{"compound": "MgAl3", "space_group": "Fmmm", "method": "TM", "electronic DOS in a window of about ±0.4 eV centered on the Fermi energy [states/eV per atom]": 0.385}